DFT results

LAK on r2SCAN geometries predicts that an H atom (neighbours Zn at 1.75 Å (which has 4 O); nearest O at 2.53 and 2.64 Å; H at 0.922 Å) at an O vacancy holding two H (charge +1; as H2; the missing O was bonded to 2 Ga and 2 Zn; nearest metals Ga at 2.2 Å, Ga at 2.3 Å, Zn at 2.3 Å, Zn at 2.4 Å and Zn at 3.4 Å) in amorphous oxide of Ga and Zn in the atomic ratio 2:1 (remark: a learned potential made the glass; this form is never the stable one in HSE06) has a s-orbital spin population in the atom's PAW sphere of 0.045 electrons.

r2SCAN+rVV10 predicts that the removal of one surface atom as SiBr4(g) on clean adatom/rest-atom reconstructed Si(111)-(2×2) after uptake of 7.8 HBr/nm² (periodic surface cell, 1.53 nm² in area) (remark: not checked against measurements; a rebuilt layer, which a real surface needn't reach; an upper bound) has a lowest-energy removal cost among the sites examined, any ligands taken off the surface of 1.45 eV.

r2SCAN meta-GGA gives Si substituting for Co at the coincidence interface of B20 CoSi(001) with TiN(001) (1 antisite/0.77 nm², 4:9 surface-cell match, twist angle 0°, strain in TiN of -2.4% and -2.4%) (remark: not checked against measurements; an idealized interface, with no sites tried inside the TiN; r2SCAN probably overstates its magnetism; the host has moments that may be an artifact; the interface was relaxed in a higher electronic state) a ΔE_seg (free surface) for an antisite atom moving from a bulk CoSi substitutional site onto the CoSi fracture surface, negative if bound of -2.05 eV.

RPBE//rev-vdW-DF2 gives the loss of one H atom from adsorbed CH3CH2I to the Ru(0001) surface, leaving CH2CH2I* and H*, at a C2H5 precoverage of 4.9 per nm² (slab area 1.02 × 10⁻¹⁴ cm² per cell) (remark: the layer has a lower arrangement that the search missed; the barrier may be too high, as the path starts above the reactants' lowest state; the search may have missed a lower arrangement of the layer; any barrier to entering the layer is left out) an Ea,app (from the gas-phase reactant) of 2.01 eV.